1. Zn2AlMo3V6 (Immm, No. 71): PBEsol longitudinal sound velocity v_l (polycrystalline) 5.873 km/s, aggregate shear-wave velocity V_S 2.519 km/s, θ_D^el 354.0 K
2. ordered Mg0.75Hg0.25S (P-43m, No. 215): PET-OMAD-S (machine-learned potential) longitudinal sound velocity v_l (polycrystalline) 4.680 km/s, aggregate shear-wave velocity V_S 2.141 km/s, θ_D^el 252.1 K
3. SnCrS2 (R-3m, No. 166): PBEsol (remark: not the ground state) longitudinal sound velocity v_l (polycrystalline) 4.496 km/s, aggregate shear-wave velocity V_S 2.096 km/s, θ_D^el 258.1 K
4. CuYCaSi (F-43m, No. 216): PET-OMat-S (machine-learned potential) longitudinal sound velocity v_l (polycrystalline) 4.968 km/s, aggregate shear-wave velocity V_S 2.852 km/s, θ_D^el 338.1 K
5. half-Heusler LiAlSn (F-43m): PET-OMAD-S (machine-learned potential) longitudinal sound velocity v_l (polycrystalline) 4.575 km/s, aggregate shear-wave velocity V_S 2.691 km/s, θ_D^el 318.9 K
6. MoNbZr (Imma, No. 74): PBEsol longitudinal sound velocity v_l (polycrystalline) 5.448 km/s, aggregate shear-wave velocity V_S 2.553 km/s, θ_D^el 322.7 K
7. ordered Sn0.4Si0.3Ge0.3 (Cm, No. 8): SevenNet-0 (machine-learned potential) longitudinal sound velocity v_l (polycrystalline) 4.008 km/s, aggregate shear-wave velocity V_S 1.885 km/s, θ_D^el 210.2 K
8. HfSi7 (Fm-3m, No. 225): PET-OMat-S (machine-learned potential) longitudinal sound velocity v_l (polycrystalline) 4.891 km/s, aggregate shear-wave velocity V_S 1.922 km/s, θ_D^el 262.0 K
9. ordered AlP0.5As0.25Sb0.25 (Amm2, No. 38): PBEsol longitudinal sound velocity v_l (polycrystalline) 6.130 km/s, aggregate shear-wave velocity V_S 3.422 km/s, θ_D^el 398.3 K
10. AlTiIrW (F-43m, No. 216): MACE-MPA-0 (machine-learned potential) longitudinal sound velocity v_l (polycrystalline) 4.681 km/s, aggregate shear-wave velocity V_S 1.764 km/s, θ_D^el 241.2 K
11. MgCdSn2P4 (I-4): PBEsol longitudinal sound velocity v_l (polycrystalline) 4.900 km/s, aggregate shear-wave velocity V_S 2.585 km/s, θ_D^el 294.6 K
12. HfMn3CuZn (R3m): PBEsol longitudinal sound velocity v_l (polycrystalline) 5.491 km/s, aggregate shear-wave velocity V_S 2.833 km/s, θ_D^el 404.4 K
13. ordered Sr2MgSb0.5As1.5 (Cm, No. 8): PBEsol longitudinal sound velocity v_l (polycrystalline) 4.188 km/s, aggregate shear-wave velocity V_S 2.435 km/s, θ_D^el 260.8 K
14. Heusler GaNi2Ti (Fm-3m, No. 225): PET-OMAD-S (machine-learned potential) longitudinal sound velocity v_l (polycrystalline) 5.454 km/s, aggregate shear-wave velocity V_S 2.515 km/s, θ_D^el 365.7 K
15. VTaW2C2 (Cm, No. 8): PBEsol longitudinal sound velocity v_l (polycrystalline) 5.375 km/s, aggregate shear-wave velocity V_S 2.568 km/s, θ_D^el 372.7 K
16. TlK3Br4 (Pm-3m, No. 221): PBEsol longitudinal sound velocity v_l (polycrystalline) 2.699 km/s, aggregate shear-wave velocity V_S 1.448 km/s, θ_D^el 146.9 K